- rearranged form of bare β-Ga2O3(010), after adsorbing 7.3 HCl per nm², reaction HCl(g) → HCl(surface, split or whole), 1.37 nm² cell: r2SCAN+rVV10 (remark: not checked against measurements; a rebuilt layer, which a real surface needn't reach) mean reaction energy between zero coverage and this coverage -1.96 eV, average ΔE of reaction over the coverage range from 5.1 per nm² to the present coverage -1.30 eV
- La/Ta co-substituted Pca2₁ Hf0.5Zr0.5O2 (La on 3.12% of cation sites, Ta on 3.12% of cation sites), stress-free, one quasi-random Hf15Zr15LaTaO64 cell, uniform polarization reversal with oxygen crossing the cation planes, through Pbcm: r2SCAN+rVV10 anion switching displacement relative to the cations (mean) 0.700 Å, effective charge per anion over the polarisation reversal path -2.03 e
- low-density a-InGaZnO4 (ρ = 5.53 g/cm³), O atom (bonded to 1 In, 1 Ga and 1 Zn; 3.82 Å from the defect) at an O vacancy holding two H (charge 0; as two H on metals; the missing O was bonded to 4 In; nearest metals In at 2.1 Å, In at 2.3 Å, In at 2.3 Å, In at 2.5 Å and Zn at 3.5 Å): LAK on r2SCAN geometries (remark: such values missed their lab check; a learned potential made the glass; the structure isn't a minimum in HSE06) electric quadrupole coupling constant C_Q of the O-17 nucleus 5.03 MHz
- the aqueous cleavage of the Si-C bond of Si(OH)2F-CH2SiH3 (a cluster model of SiC or SiCO) by HF, 3 further explicit waters, etchant at 1 mol/L, a second alternative to the lowest path found, associative path: ωB97M-V/SMD//B3LYP-D4 (remark: this method missed its lab check) Gibbs energy of activation at 25 °C taken as the largest increase from the reactants or any preceding minimum 153.9 kJ/mol
- PtSi in Pnma, (201) surface plane, outer planes as cut: Pt/Si/Si/Pt at depths of 0.0/0.3/0.6/0.9 Å, axes: 5.7 × 3.6 × 6.0 Å: r2SCAN+rVV10//rev-vdW-DF2 (remark: not checked against measurements) surface energy 1.9 J/m²
- Ir(111), with a quarter layer of O in fcc hollows (2×2), C atom (in CH3Ga; bonded to 3 H and Ga) of reacted GaMe3 (split into CH3Ga (on Ir) and 2 × CH3 (on Ir)), coverage 0.98 per nm²: r2SCAN ΔSCF on r2SCAN+rVV10 geometries (remark: not checked against measurements; other products may be lower) C 1s XPS chemical shift vs. gas-phase Ga(CH3)3 (C bonded to 3 H and Ga) after adding the surface's pre-adsorption work function -0.18 eV, initial-state part of the C 1s shift (relative to C bonded to 3 H and Ga in gaseous GaMe3, after adding the adsorbate-free surface's work function) 1.87 eV, final-state (screening) part of the C 1s shift (relative to C bonded to 3 H and Ga in gaseous GaMe3, after adding the adsorbate-free surface's work function) -2.05 eV
- second transition state in the aqueous cleavage of the B-O bond of B(OH)2-OSi(OH)3 (a cluster model of borosilicate glass) by H3PO4 with H3O⁺, 3 further explicit waters, etchant at 1 mol/L, its parts already together, associative path; at this point: H transfer: ωB97M-V/SMD//B3LYP-D4 WBI(B–O_leaving) 0.65, charge of the central B in Knizia's intrinsic atomic orbital scheme 0.89 e, leaving-oxygen IAO charge -0.81 e
- β-Si3N4(0001) surface terminated with 6.0 NH2 and 6.0 NH per nm², band of the rock of CH3 bonded to C (the higher in wavenumber of 2 such; 2 modes per cell) at the reacting site after the step N-H* + Hf(MeCp)2Me(OMe) → N-Hf(MeCp)2(OMe)* + CH4, 1.5 nm² cell: DFT (PBEsol) (remark: such values missed their lab check in r2SCAN+rVV10; the product may have lower forms) intensity-weighted harmonic frequency ΣI_iω_i/ΣI_i 995 1/cm